transition-state theory on optB88-vdW//r²SCAN+rVV10 (no better than guessing on published processes) gives the initial uptake of MoO2Cl2 with no inhibitor on wurtzite CoO(0001) with 5.7 bridging OH per nm² (a model of cobalt's native oxide) versus amorphous HfO2 with 6.7 OH per nm² (precursor at 10 Pa) (remark: r2SCAN+rVV10 missed its lab check on sticking probabilities; first steps on ideal surfaces, not a film's selectivity; one patch of a glass that a learned potential made; this approach missed its lab check on selectivity; this method nearly closes the oxide's gap; uptake on oxidised Co may be too high) a log₁₀(r(oxidised Co)/r(HfO2)), T = 250 °C of 0.0, a log₁₀(r(oxidised Co)/r(HfO2)), T = 400 °C of 0.0 and a log₁₀(r(oxidised Co)/r(HfO2)), T = 550 °C of 0.1.